Calculated properties

a bilayer of α-In2Se3-type Ga2S3 (fourfold side down) on α-In2Se3-type Ga2S3 (fourfold side up) sliding from AcBbA BaAcB to AcBbA CbBaC stacking (sites lettered from the bottom, anions in capitals) was studied in r²SCAN+rVV10 (remark: not checked against measurements; the shear stress is rough), where its peak interlayer shear stress (out of AcBbA BaAcB stacking) equals 315 MPa. antiparallel bilayer PtS2 sliding from AbC AcB to AbC BaC stacking (at -4% biaxial strain, sites lettered from the bottom, anions in capitals) was studied in r²SCAN+rVV10 (remark: not checked against measurements), where its interlayer shear strength equals 425 MPa, its single-layer 2D elastic constant C11 equals 104.6 N/m and its single-layer 2D elastic constant C12 equals 36.3 N/m. Within r²SCAN+rVV10, a parallel bilayer of BN sliding from Ab Bc to Ab Ca stacking (at +2% biaxial strain, sites lettered from the bottom, anions in capitals) (remark: not checked against measurements) is found to have an interlayer shear strength of 297 MPa, a single-layer 2D elastic constant C11 of 267.4 N/m and a single-layer 2D elastic constant C12 of 42.7 N/m.